First-principles data

r2SCAN+rVV10 predicts that the etch step (*O)3Si(OH) + H2O(g) + H2O(g) → (*O)2Si(OH)2 + *OH + H2O(g) (H2O breaking the Si-O back bond, with a second H2O as the proton's relay) on amorphous SiO2 with 4.1 OH per nm² (at the Si that starts bonded to O at 1.60, O at 1.63, O at 1.64 and O at 1.64 Å, whose 1.64 Å bond breaks, 1.45 nm² cell) (remark: this method missed its lab check on barriers; a higher saddle may lie on the way; one patch of a glass that a learned potential made; one site of one small amorphous model; the surface is metastable, as it has a lower form) has an activation energy from the adsorbed state of 1.43 eV, an E(TS) − E(separated reactants) of 0.00 eV and a reverse barrier from the adsorbed products of 1.02 eV.